Simulation summary

Q: What does DFT (r2SCAN) give for TaNbMo3 in C2/m, no. 12?
A: The Re εr at 633 nm wavelength is -3.8 and the optical dielectric constant (imaginary part, 633 nm) is 27.